Task: estimate the PBE result for rhombohedral SbAlP2 in R3m (remark: doubtful).
Answer: density of states within about 0.2 eV of the Fermi level 0.095 states/eV per atom